Mo3SeS5 (Cm)
functional: DFT (LDA)
remark: doubtful: it includes the strain energy of another functional's geometry
formation energy referenced to the R3m phases of MoSe2 and MoS2: -0.549 meV per atom